Task: estimate the LDA result for Sc2InAuO6 (space group #2) (remark: doubtful: it includes the strain energy of another functional's geometry).
Answer: energy of mixing from Sc3AuO6 and In3AuO6 in the P-1 structure 3.385 meV/atom

Q: What does HSE06 give for ScIn2AuO6 (space group #2) (remark: doubtful: it includes the strain energy of another functional's geometry)?
A: The energy of mixing from Sc3AuO6 and In3AuO6 in the P-1 structure is 23.30 meV/atom.